{"formula": "the reaction Ti(CH3)Cl3* + AlCl3* → Ti(CH3)Cl2* + AlCl4* on Al-terminated γ-TiAl(110)", "xc": "rev-vdW-DF2", "remark": "this method puts whole depositions too far uphill", "reaction energy at infinite separation of the adsorbed species [eV]": 0.73}
{"formula": "the reaction CH2CH* + O* → CH2C* + OH* on Mo(110)", "xc": "r2SCAN+rVV10//rev-vdW-DF2", "remark": "not checked against measurements", "reaction energy at infinite separation of the adsorbed species [eV]": 0.89}
{"formula": "reaction Ti(C2H5)CpCl2* → TiCpCl2* + C2H5* on Al-terminated Al3Ti(110)", "xc": "r2SCAN+rVV10//rev-vdW-DF2", "remark": "this method puts whole depositions too far uphill; a bond is so stretched that an adsorbate may be little more than its pieces; may include the slab's own magnetism", "reaction energy at infinite separation of the adsorbed species [eV]": -0.82}
{"formula": "the reaction Al(CH3CH(CH2)CH3)2I* → Al(CH3CH(CH2)CH3)2* + I* on Al-terminated Al3Ta(110)", "xc": "optB88-vdW//rev-vdW-DF2", "remark": "this method puts whole depositions too far uphill", "reaction energy at infinite separation of the adsorbed species [eV]": 0.05}
{"formula": "amorphous Al2O3 surface with an OH density of 7.2 nm⁻²", "case": "reaction MoF6 → MoF5* + F* at a full inhibitor layer of ethanol (bound by EtOH + OH* → C2H5O* + H2O; 5.4 per nm²), less one molecule per cell,, A = 1.11 nm² per cell", "xc": "HSE06-D3(BJ)//r2SCAN+rVV10", "remark": "not checked against measurements; one patch of a glass that a learned potential made; other bonds change too; the slab has a lower form", "ΔE, separated reactants → adsorbed products [eV]": -0.91}
{"formula": "the reaction Al(N(CH3)2)* → Al* + N(CH3)2* on Al/Rh-terminated RhAl(110)", "xc": "rev-vdW-DF2", "remark": "this method puts whole depositions too far uphill", "reaction energy at infinite separation of the adsorbed species [eV]": 0.80}
{"formula": "β-Si3N4(0001) surface terminated with 6.0 OH nm⁻² and 6.0 NH nm⁻²", "case": "reaction O-H* + Ru(PhEt)(Et-chd) → O-Ru(PhEt)(Et-chd·H)* (Ru(PhEt)(Et-chd) = (1-ethyl-1,4-cyclohexadiene)(ethylbenzene)ruthenium), A = 1.50 nm² per cell", "xc": "HSE06-D3(BJ)//r2SCAN+rVV10", "remark": "not checked against measurements; the slab has a lower form", "ΔE, separated reactants → adsorbed products [eV]": -0.31}
{"formula": "the reaction Ti(NH2)Br3* → TiBr3* + NH2* on N/Ti-terminated TiN(100)", "xc": "RPBE//rev-vdW-DF2", "remark": "this method puts whole depositions too far uphill", "reaction energy at infinite separation of the adsorbed species [eV]": 1.33}
{"formula": "the reaction CH3C(O)NCH* → CH3C(O)NC* + H* on Rh(111)", "xc": "RPBE//rev-vdW-DF2", "remark": "not checked against measurements", "reaction energy at infinite separation of the adsorbed species [eV]": -0.51}
{"formula": "the reaction SiCl2N(CH3)2* → SiClN(CH3)2* + Cl* on Si-terminated NbSi2(10-12)", "xc": "RPBE//rev-vdW-DF2", "remark": "not checked against measurements", "reaction energy at infinite separation of the adsorbed species [eV]": -0.16}
{"formula": "amorphous SiO2 surface with an OH density of 4.1 nm⁻²", "case": "reaction O-H* + Hf(NMe2)4 → O-Hf(NMe2)3* + HNMe2 (Hf(NMe2)4 = tetrakis(dimethylamido)hafnium) at a full inhibitor layer of pivalic acid (bound by tBuCOOH + OH* → C5H9O2* + H2O; 2.8 per nm²), less one molecule per cell,, A = 1.45 nm² per cell", "xc": "rev-vdW-DF2//r2SCAN+rVV10", "remark": "not checked against measurements; one patch of a glass that a learned potential made; the slab has a lower form", "ΔE, separated reactants → adsorbed products [eV]": -1.73, "ΔE_rxn (separated reactants → separated products) [eV]": -1.11}
{"formula": "unpassivated, adsorbate-free Si(001) surface, 2×1", "case": "reaction GeCl2(g) → GeCl2* (addition to dangling bonds; the Ge atom bridges the two sites) at the two atoms of one dimer (bare Ge and bare Ge), A = 2.36 nm² per surface cell", "xc": "HSE06-D3(BJ)//r2SCAN+rVV10", "remark": "not checked against measurements", "reaction energy from separated reactants to product [eV]": -1.39}
{"formula": "WBr5 + Si → WBr4 + SiBr reaction with all species adsorbed on W(110)", "xc": "r2SCAN+rVV10//rev-vdW-DF2", "remark": "this method puts whole depositions too far uphill", "reaction energy at infinite separation of the adsorbed species [eV]": -0.28}
{"formula": "hydrogenated amorphous SiCN with 39 atomic percent hydrogen (simulated as Si36N22C28H54)", "case": "reaction Si-N + HF → Si-F + H-N of one molecule with one Si-N bond, minimum encountered when sampling such bonds", "xc": "r2SCAN+rVV10", "remark": "this method missed its lab check on reaction energies; the glass is a bond-switching model", "energy change on reaction, starting from the free gas and the gas-free glass (negative when favoured) [eV]": -2.25}
{"formula": "amorphous Si2N2O surface model with NH2, OH and NH groups at respective areal densities of 1.7, 3.4 and 3.4 nm⁻²", "case": "reaction O-H* + SiMe3(NMe2) → O-SiMe3* + HNMe2 (SiMe3(NMe2) = (dimethylamino)trimethylsilane), A = 1.18 nm² per cell", "xc": "HSE06-D3(BJ)//r2SCAN+rVV10", "remark": "not checked against measurements; its edge-sharing tetrahedra may be unusually reactive; one patch of a glass that a learned potential made; the slab has a lower form", "ΔE, separated reactants → adsorbed products [eV]": -1.43, "ΔE_rxn (separated reactants → separated products) [eV]": -1.04, "desorption energy E_des of the gas-phase product [eV]": 0.40}
{"formula": "reaction Al(CH3CH(CH2)CH3)(iPr-amd)* → Al(iPr-amd)* + CH3CH(CH2)CH3* on Al-terminated θ-CuAl2(001)", "case": "iPr-amd: N,N'-diisopropylacetamidinate", "xc": "rev-vdW-DF2", "remark": "this method puts whole depositions too far uphill", "reaction energy at infinite separation of the adsorbed species [eV]": 0.33}